## oxygen–platinum neutral-atom pair in isolation, lowest electronic state found, relative to the separate atoms
scalar-relativistic LDA results
remark: not checked against measurements; lacks spin-orbit coupling, which matters here
interaction energy (0.8 Å apart): 155.8 eV
interaction energy (0.9 Å apart): 88.63 eV
interaction energy (1 Å apart): 49.38 eV
interaction energy (1.1 Å apart): 25.64 eV
interaction energy (1.2 Å apart): 11.18 eV
interaction energy (1.3 Å apart): 2.574 eV

## nickel–germanium neutral-atom pair in isolation, lowest electronic state found, relative to the separate atoms
scalar-relativistic MP2 results
remark: not checked against measurements
interaction energy (0.25 Å apart): 9280.3 eV
interaction energy (0.7 Å apart): 452.8 eV
interaction energy (0.8 Å apart): 268.3 eV
interaction energy (0.9 Å apart): 161.1 eV
interaction energy (1.1 Å apart): 54.78 eV
interaction energy (1.2 Å apart): 31.60 eV

## indium–tungsten neutral-atom pair in isolation, lowest electronic state found, relative to the separate atoms
scalar-relativistic ωB97M-V results
remark: not checked against measurements
interaction energy (0.9 Å apart): 435.4 eV
interaction energy (1 Å apart): 273.2 eV

## zinc–tellurium neutral-atom pair in isolation, lowest electronic state found, relative to the separate atoms
scalar-relativistic ωB97M-V results
remark: not checked against measurements
interaction energy (0.3 Å apart): 9489.2 eV
interaction energy (0.35 Å apart): 6378.6 eV
interaction energy (0.4 Å apart): 4492.1 eV
interaction energy (0.45 Å apart): 3189.0 eV
interaction energy (0.5 Å apart): 2272.2 eV
interaction energy (0.6 Å apart): 1243.0 eV

## neon–rubidium neutral-atom pair in isolation, lowest electronic state found, relative to the separate atoms
scalar-relativistic r2SCAN results
remark: not checked against measurements
interaction energy (0.5 Å apart): 781.9 eV
interaction energy (0.6 Å apart): 460.0 eV
interaction energy (0.7 Å apart): 271.8 eV
interaction energy (0.8 Å apart): 163.5 eV
interaction energy (0.9 Å apart): 102.6 eV
interaction energy (1 Å apart): 67.59 eV

## an isolated pair of neutral K and V atoms, lowest electronic state found, relative to the separate atoms
scalar-relativistic r2SCAN results
remark: not checked against measurements; r2SCAN's free V atom has a configuration that isn't the lowest in CCSD(T)
interaction energy (0.8 Å apart): 186.3 eV
interaction energy (0.9 Å apart): 117.6 eV
interaction energy (1 Å apart): 78.96 eV
interaction energy (1.1 Å apart): 52.41 eV
interaction energy (1.2 Å apart): 35.32 eV
interaction energy (1.3 Å apart): 23.83 eV

## argon–rubidium neutral-atom pair in isolation, lowest electronic state found, relative to the separate atoms
scalar-relativistic Hartree-Fock results
remark: not checked against measurements
interaction energy (0.5 Å apart): 1274.1 eV
interaction energy (0.6 Å apart): 734.0 eV
interaction energy (0.7 Å apart): 464.6 eV
interaction energy (0.8 Å apart): 311.0 eV
interaction energy (0.9 Å apart): 212.4 eV
interaction energy (1 Å apart): 145.2 eV

## calcium–tantalum neutral-atom pair in isolation, lowest electronic state found, relative to the separate atoms
scalar-relativistic PBE0 results
remark: not checked against measurements; lacks spin-orbit coupling, which matters here
interaction energy (1.6 Å apart): 10.74 eV
interaction energy (1.8 Å apart): 4.367 eV
interaction energy (2 Å apart): 1.707 eV
interaction energy (2.2 Å apart): 0.417 eV
interaction energy (2.4 Å apart): -0.230 eV

## magnesium–germanium neutral-atom pair in isolation, lowest electronic state found, relative to the separate atoms
scalar-relativistic ωB97M-V results
remark: not checked against measurements
interaction energy (0.5 Å apart): 768.5 eV
interaction energy (0.6 Å apart): 454.0 eV
interaction energy (0.7 Å apart): 270.6 eV
interaction energy (0.8 Å apart): 161.0 eV
interaction energy (0.9 Å apart): 98.99 eV
interaction energy (1 Å apart): 63.53 eV

## an isolated pair of neutral C and Cl atoms, lowest electronic state found, relative to the separate atoms
scalar-relativistic MP2 results
remark: not checked against measurements
interaction energy (0.1 Å apart): 7737.1 eV
interaction energy (0.125 Å apart): 5444.9 eV
interaction energy (0.15 Å apart): 4037.8 eV
interaction energy (0.2 Å apart): 2449.6 eV
interaction energy (0.25 Å apart): 1585.8 eV
interaction energy (0.3 Å apart): 1062.5 eV

## calcium–cadmium neutral-atom pair in isolation, lowest electronic state found, relative to the separate atoms
scalar-relativistic PBE0 results
remark: not checked against measurements
interaction energy (2 Å apart): 5.046 eV
interaction energy (2.2 Å apart): 2.979 eV
interaction energy (2.4 Å apart): 1.821 eV
interaction energy (2.6 Å apart): 0.970 eV
interaction energy (2.8 Å apart): 0.463 eV
interaction energy (3 Å apart): 0.170 eV

## nitrogen–tungsten neutral-atom pair in isolation, lowest electronic state found, relative to the separate atoms
scalar-relativistic Hartree-Fock results
remark: not checked against measurements; lacks spin-orbit coupling, which matters here
interaction energy (1.4 Å apart): 1.890 eV
interaction energy (1.5 Å apart): -0.062 eV

## niobium–tantalum neutral-atom pair in isolation, lowest electronic state found, relative to the separate atoms
scalar-relativistic ωB97M-V results
remark: not checked against measurements; lacks spin-orbit coupling, which matters here
interaction energy (1.1 Å apart): 127.4 eV
interaction energy (1.2 Å apart): 76.30 eV
interaction energy (1.3 Å apart): 44.80 eV
interaction energy (1.4 Å apart): 25.23 eV
interaction energy (1.5 Å apart): 13.23 eV
interaction energy (1.6 Å apart): 6.156 eV

## an isolated pair of neutral B and Mo atoms, lowest electronic state found, relative to the separate atoms
scalar-relativistic Hartree-Fock results
remark: not checked against measurements
interaction energy (0.125 Å apart): 9735.9 eV
interaction energy (0.15 Å apart): 7034.2 eV
interaction energy (0.2 Å apart): 4120.4 eV
interaction energy (0.25 Å apart): 2678.7 eV
interaction energy (0.3 Å apart): 1802.4 eV
interaction energy (0.35 Å apart): 1236.4 eV

## lanthanum–tungsten neutral-atom pair in isolation, lowest electronic state found, relative to the separate atoms
scalar-relativistic r2SCAN results
remark: not checked against measurements; r2SCAN's free La atom has a configuration that isn't the lowest in CCSD(T); lacks spin-orbit coupling, which matters here
interaction energy (1.1 Å apart): 192.1 eV
interaction energy (1.2 Å apart): 121.4 eV
interaction energy (1.3 Å apart): 76.32 eV
interaction energy (1.4 Å apart): 47.07 eV
interaction energy (1.5 Å apart): 28.04 eV
interaction energy (1.6 Å apart): 15.82 eV

## chromium–cobalt neutral-atom pair in isolation, lowest electronic state found, relative to the separate atoms
scalar-relativistic LDA results
remark: not checked against measurements
interaction energy (1.1 Å apart): 28.11 eV
interaction energy (1.2 Å apart): 13.81 eV
interaction energy (1.3 Å apart): 5.891 eV
interaction energy (1.4 Å apart): 1.621 eV
interaction energy (1.5 Å apart): -0.733 eV
interaction energy (1.6 Å apart): -1.920 eV

## an isolated pair of neutral Ti and Zn atoms, lowest electronic state found, relative to the separate atoms
scalar-relativistic Hartree-Fock results
remark: not checked against measurements
interaction energy (0.5 Å apart): 1151.5 eV
interaction energy (0.6 Å apart): 605.5 eV
interaction energy (0.7 Å apart): 346.8 eV
interaction energy (0.8 Å apart): 213.4 eV
interaction energy (0.9 Å apart): 137.1 eV
interaction energy (1 Å apart): 89.91 eV

## an isolated pair of neutral As and Sr atoms, lowest electronic state found, relative to the separate atoms
scalar-relativistic ωB97M-V results
remark: not checked against measurements
interaction energy (0.7 Å apart): 622.3 eV
interaction energy (0.8 Å apart): 376.6 eV
interaction energy (0.9 Å apart): 241.4 eV
interaction energy (1 Å apart): 160.1 eV
interaction energy (1.1 Å apart): 107.7 eV
interaction energy (1.2 Å apart): 72.35 eV

## chromium–tellurium neutral-atom pair in isolation, lowest electronic state found, relative to the separate atoms
scalar-relativistic LDA results
remark: not checked against measurements
interaction energy (2.2 Å apart): -2.968 eV

## fluorine–tungsten neutral-atom pair in isolation, lowest electronic state found, relative to the separate atoms
scalar-relativistic LDA results
remark: not checked against measurements
interaction energy (0.5 Å apart): 961.5 eV
interaction energy (0.6 Å apart): 518.7 eV
interaction energy (0.7 Å apart): 285.1 eV

## magnesium–niobium neutral-atom pair in isolation, lowest electronic state found, relative to the separate atoms
scalar-relativistic ωB97M-V results
remark: not checked against measurements
interaction energy (0.2 Å apart): 9235.3 eV
interaction energy (0.25 Å apart): 5705.2 eV
interaction energy (0.3 Å apart): 3715.0 eV
interaction energy (0.35 Å apart): 2546.9 eV
interaction energy (0.4 Å apart): 1825.7 eV
interaction energy (0.45 Å apart): 1347.3 eV

## an isolated pair of neutral Ne and Tc atoms, lowest electronic state found, relative to the separate atoms
scalar-relativistic MP2 results
remark: not checked against measurements
interaction energy (0.3 Å apart): 3283.1 eV
interaction energy (0.35 Å apart): 2242.0 eV
interaction energy (0.4 Å apart): 1597.3 eV
interaction energy (0.45 Å apart): 1172.2 eV
interaction energy (0.5 Å apart): 867.3 eV
interaction energy (0.6 Å apart): 473.1 eV

## an isolated pair of neutral Mn and Hg atoms, lowest electronic state found, relative to the separate atoms
scalar-relativistic LDA results
remark: not checked against measurements
interaction energy (0.3 Å apart): 10948.0 eV
interaction energy (0.35 Å apart): 7249.8 eV
interaction energy (0.4 Å apart): 4926.0 eV
interaction energy (0.45 Å apart): 3465.8 eV
interaction energy (0.5 Å apart): 2507.0 eV
interaction energy (0.6 Å apart): 1362.3 eV

## an isolated pair of neutral C and Ag atoms, lowest electronic state found, relative to the separate atoms
scalar-relativistic Hartree-Fock results
remark: not checked against measurements
interaction energy (0.15 Å apart): 9289.0 eV
interaction energy (0.2 Å apart): 5475.1 eV
interaction energy (0.25 Å apart): 3442.0 eV
interaction energy (0.3 Å apart): 2252.3 eV
interaction energy (0.35 Å apart): 1534.7 eV
interaction energy (0.4 Å apart): 1087.8 eV

## fluorine–arsenic neutral-atom pair in isolation, lowest electronic state found, relative to the separate atoms
scalar-relativistic CCSD(T) results
remark: not checked against measurements
interaction energy (1.1 Å apart): 19.27 eV
interaction energy (1.2 Å apart): 8.542 eV
interaction energy (1.3 Å apart): 2.418 eV
interaction energy (1.4 Å apart): -1.003 eV
interaction energy (1.5 Å apart): -2.829 eV

## hydrogen–phosphorus neutral-atom pair in isolation, lowest electronic state found, relative to the separate atoms
scalar-relativistic LDA results
remark: not checked against measurements
interaction energy (0.6 Å apart): 34.44 eV
interaction energy (0.7 Å apart): 19.18 eV
interaction energy (0.8 Å apart): 9.739 eV
interaction energy (0.9 Å apart): 3.943 eV
interaction energy (1 Å apart): 0.430 eV
interaction energy (1.1 Å apart): -1.644 eV

## lithium–nitrogen neutral-atom pair in isolation, lowest electronic state found, relative to the separate atoms
scalar-relativistic ωB97M-V results
remark: not checked against measurements
interaction energy (0.25 Å apart): 367.9 eV
interaction energy (0.3 Å apart): 242.9 eV
interaction energy (0.35 Å apart): 165.0 eV
interaction energy (0.4 Å apart): 115.1 eV
interaction energy (0.45 Å apart): 82.36 eV
interaction energy (0.5 Å apart): 60.51 eV

## beryllium–aluminum neutral-atom pair in isolation, lowest electronic state found, relative to the separate atoms
scalar-relativistic PBE0 results
remark: not checked against measurements
interaction energy (1.2 Å apart): 11.88 eV
interaction energy (1.3 Å apart): 8.441 eV
interaction energy (1.4 Å apart): 5.794 eV
interaction energy (1.5 Å apart): 3.809 eV
interaction energy (1.6 Å apart): 2.370 eV
interaction energy (1.8 Å apart): 0.714 eV

## lithium–antimony neutral-atom pair in isolation, lowest electronic state found, relative to the separate atoms
scalar-relativistic CCSD(T) results
remark: not checked against measurements
interaction energy (1.4 Å apart): 8.068 eV
interaction energy (1.5 Å apart): 5.806 eV
interaction energy (1.6 Å apart): 4.142 eV
interaction energy (1.8 Å apart): 1.523 eV
interaction energy (2 Å apart): -0.011 eV
interaction energy (2.2 Å apart): -0.930 eV

## fluorine–osmium neutral-atom pair in isolation, lowest electronic state found, relative to the separate atoms
scalar-relativistic CCSD(T) results
remark: not checked against measurements; lacks spin-orbit coupling, which matters here
interaction energy (1.4 Å apart): 2.509 eV
interaction energy (1.5 Å apart): -1.015 eV
interaction energy (1.6 Å apart): -2.874 eV

## calcium–nickel neutral-atom pair in isolation, lowest electronic state found, relative to the separate atoms
scalar-relativistic r2SCAN results
remark: not checked against measurements
interaction energy (0.5 Å apart): 1047.2 eV
interaction energy (0.6 Å apart): 544.9 eV
interaction energy (0.7 Å apart): 294.1 eV
interaction energy (0.8 Å apart): 168.1 eV
interaction energy (0.9 Å apart): 100.5 eV
interaction energy (1 Å apart): 61.07 eV

## chromium–rhenium neutral-atom pair in isolation, lowest electronic state found, relative to the separate atoms
scalar-relativistic PBE0 results
remark: not checked against measurements; lacks spin-orbit coupling, which matters here
interaction energy (1.6 Å apart): 2.858 eV
interaction energy (1.8 Å apart): 0.196 eV
interaction energy (2 Å apart): -0.726 eV